Ba$_8$Sb$_4$H$_2$O (space group I4/mmm, #139) was studied in r²SCAN+rVV10, where its calculated direct gap E$_g$^dir equals 0.90 eV and its calculated band gap including spin-orbit coupling equals 0.72 eV.